First-principles data

MoAgCl6 in R-3, uniaxially strained by +1% along [1-100] / PET-OMat-S (machine-learned potential) / E(ε) − E(0) 0.093 meV atom⁻¹ / uniaxial tensile stress (negative in compression) 0.110 GPa